First-principles data

r²SCAN predicts that the Mo<sub>2</sub>Ge<sub>3</sub> (1 0 0) surface in C2/m, No. 12 (11.1 Å thick film) has a workfunction of 4.89 eV.